DFT results

Fe2Pd3Cu (P4/mmm) | DFT (r2SCAN) | average Bader volume of Fe 11.0 Å^3 | average Bader volume of Pd 16.1 Å^3 | average Bader volume of Cu 11.3 Å^3